Formula & Symmetry & Case & Method & Remark & Result \\
\hline
Ruddlesden–Popper Sr3V2O7 & - & u: 3.8, j: 0.52, bands: r2scan, kelvin: 600 & r²SCAN+DMFT on the frontier bands at 600 K with U = 3.8 eV and J = 0.52 eV, paramagnetic & - & paramagnet's gap by DMFT on the frontier bands 0.0 eV; paramagnet's lasting local moment along one axis by DMFT on the frontier bands 0.8 μB \\
CaPrNi2O6 & Pmn21 & bands: r2scan, kelvin: 600 & r²SCAN+DMFT on the frontier bands at 600 K, paramagnetic & 4f levels left out & paramagnet's gap by DMFT on the frontier bands 0.0 eV; mass enhancement by DMFT on the frontier bands 1.2 \\